BN [F4̄3m], primary B recoil, single 35.7 eV recoil event in a 184-atom cell at 0 K, 4-fold N coordination, launched ~3° from [100] and 53° from the vector to a bonded neighbour, initial line of flight passing 0.2 Å from the B atom 3.6 Å ahead
functional: r2SCAN
remark: not checked against measurements
maximum potential energy along the trajectory relative to the perfect crystal: 27.09 eV

CuAu-I ordered In₀.₅Ga₀.₅As, Be–vacancy complex (Be_Ga–V_As), In and Ga in alternate (001) planes (the real alloy is mostly random), charge 0, atom: In with 3 As at 2.68 to 2.75 Å and 1 In at 3.02 Å, 2.1 Å from the defect
functional: HSE06 ΔSCF on r²SCAN geometries
remark: such values missed their lab check, which had only other elements; one k-point can split like atoms by about 0.3 eV
In 3d core-level shift relative to the perfect crystal: -0.03 eV

isolated Mn atom on bare Si(100) with tilted surface dimers in p(2×2) order
functional: r²SCAN+rVV10
remark: the adatom is metastable, as it's lower once it enters or rearranges the surface; functionals disagree on its spin
shortest interatomic distance to Si at the equilibrium adsorption site (lowest in energy): 2.47 Å
adatom height at the lowest-energy site, relative to the outermost atom of the clean surface: 0.85 Å
Bader charge at the most stable site: 0.73 e
abs(ms) of the adatom from Hirshfeld partitioning, lowest-energy adsorption site: 4.16 μB

a-InGaZnO₄, O atom (bonded to 1 In and 3 Zn; 2.96 Å from the defect) at an O vacancy holding one H (charge -1; as H on metal; the missing O was bonded to 3 In; nearest metals In at 1.7 Å, In at 1.8 Å, In at 2.2 Å, Zn at 3.1 Å and In at 3.2 Å)
functional: LAK on r²SCAN geometries
remark: such values missed their lab check; a learned potential made the glass; it may ionize in a larger cell; metals trap two of the electrons, and in HSE06 such forms are almost never as stable as charge +1
¹⁷O QCC (C_Q): 1.64 MHz

gallium zinc oxide (amorphous, 2 Ga per 1 Zn), Ga atom (neighbours O at 1.95, 1.95, 1.96 and 1.99 Å; H at 1.69 Å; nearest metal Ga at 2.67 Å; 1.69 Å from the defect) at an O vacancy with one H 2.0 Å away (charge -1; as H on metal; the missing O was bonded to 2 Ga and 2 Zn; the metals nearest to the vacant site are Ga at 1.5 Å, Zn at 1.6 Å, Ga at 2.0 Å, Zn at 2.7 Å and Zn at 2.8 Å)
functional: r²SCAN ΔSCF
remark: not checked against measurements; a learned potential made the glass; metals trap two of the electrons; without the cell's charged background, about 0.2 eV higher per unit of positive charge
core-electron binding energy shift ΔCEBE of Ga 2p from the Ga mean in the defect-free film: -0.47 eV

protolytic elimination of CH₄ from SiCl(CH₃)₂(NH₂) + NH₃ to form SiCl(CH₃)(NH₂)₂ in the gas phase
functional: PBE0-D3(BJ)//ωB97X-D3(BJ)
ΔH_rxn at 298 K: -60.6 kJ mol⁻¹

bare Cu₂O(111) surface, C atom (bonded to H, 2 C and Ru; one of 6 alike) of intact adsorbed Ru(EtCp)2, adsorbed at an areal density of 0.81/nm²
functional: PBEsol ΔSCF on r²SCAN+rVV10 geometries
remark: not checked against measurements; another termination may be more stable; the surface is metastable, as it has a lower form
core-level C 1s binding-energy shift (relative to C bonded to H, 2 C and Ru in gaseous Ru(EtCp)2, a mean over 6 such atoms): 0.09 eV

product complex for the gas-phase ligand-exchange reaction MoO₂(C₂H₅)Br + Zn(C₂H₅)₂ → MoO₂(C₂H₅)₂ + Zn(C₂H₅)Br, S = 0
functional: r²SCAN-D4//ωB97X-D3(BJ) (ωB97X-V for some structures)
remark: not checked against measurements
H − H(separated reactants) at 298 K: -107.7 kJ mol⁻¹

m-HfO₂, interstitial Fe atom (Feᵢ), global-minimum configuration found for each charge state
functional: DD-r²SCAN
remark: not checked against measurements
transition level ε(3+/2+) measured from the VBM: 2.10 eV
∂(ε(+3/+2) − E_VBM)/∂P: 0 meV/GPa
linear pressure coefficient of E_CBM − ε(+3/+2): 8 meV/GPa

HfO₂ in the monoclinic P21/c phase, Y substituting on 3.12% of cation sites and H on 1.56% of anion sites, cell and ions relaxed to zero stress, single Hf₃₁YO₆₃H SQS cell
functional: LDA
mean strain-clamped static permittivity, electronic plus ionic: 17.2
lowest principal static κ at fixed strain: 14.2
intermediate principal static κ at fixed strain: 17.9
largest principal static dielectric constant at fixed strain: 19.6

single interstitial In atom in a-TiO₂, charge state +3, averaged over cells
functional: r2SCAN
remark: not checked against measurements; a learned potential made the glass; a lower path may be missing
effective migration barrier over 10 Å, measured from the lowest site: 2.82 eV

amorphous Ga-Zn oxide (Ga:Zn = 1:2), O atom (bonded to 1 Ga and 2 Zn; 3.13 Å from the defect) at interstitial H (charge -1; as H on metal; nearest metals Zn at 1.7 Å, Ga at 1.7 Å, Ga at 2.7 Å, Zn at 2.8 Å and Zn at 3.1 Å)
functional: r2SCAN
remark: such values missed their lab check; a learned potential made the glass; usually not the lowest form at this charge
¹⁷O QCC (C_Q): 5.42 MHz
EFG asymmetry parameter η: 0.26

unmodified titanium (0001), ordered monolayer of the phosphonic acid C10H6F17O3P (R-PO(OH)2 → RPO3H* + ½ H2, R = 1H,1H,2H,2H-perfluorodecyl), coverage 2.25 molecules nm⁻², 1 per surface cell
functional: optB88-vdW on rev-vdW-DF2 geometries
remark: not checked against measurements; r2SCAN+rVV10's magnetism here may be an artefact; noisy by about 0.05 eV
bare-surface work function Φ0: 4.58 eV

indium gallium oxide (amorphous, 2 In per 1 Ga), O atom (bonded to 2 In and 1 Ga; 2.80 Å from the defect) at an O vacancy (charge 0; the missing O was bonded to 2 In and 2 Ga; nearest metals Ga at 1.6 Å, In at 2.1 Å, Ga at 2.2 Å, In at 2.4 Å and Ga at 3.4 Å)
functional: LAK on r²SCAN geometries
remark: such values missed their lab check; a learned potential made the glass; the structure isn't a minimum in HSE06
¹⁷O QCC (C_Q): 4.98 MHz

Si₀.₅Ge₀.₅(100)-(2×1) bearing one H on each dimer atom, following adsorption of 4.9 HCl per square nanometre, reaction HCl(g) → HCl(surface, split or whole), periodic surface cell, 1.23 nm² in area
functional: HSE06//r²SCAN+rVV10
remark: r2SCAN+rVV10 missed its lab check on metals; a rebuilt layer, which a real surface needn't reach; one random arrangement of the alloy
mean reaction energy between zero coverage and this coverage: -0.68 eV
mean reaction energy between 3.3 nm⁻² and this coverage: -0.72 eV

silicon–hydrogen bond scission in SiH₃-H on reaction with NH₂O⁻ under aqueous conditions, 3 additional explicit water molecules, 1 M etchant, associative mechanism
functional: PBE0-D3(BJ)/SMD//B3LYP-D4
remark: this method missed its lab check
Gibbs free energy barrier at 25 °C (largest rise from the reactants or any preceding minimum): 63.9 kJ mol⁻¹
log₁₀(k_TST/s⁻¹) per bond (25 °C, [etchant] = 1 M): 1.6